DFT-r2SCAN gives Co replacing Ni at the (110) twin boundary in NiSi with the MnP structure (solute replacing Ni at 2.7 Å from the GB plane, coverage of 1 atom per 0.68 nm²) (remark: not checked against measurements) a segregation energy E_seg (zero: solute substituting in bulk NiSi, negative: bound) of 0.05 eV.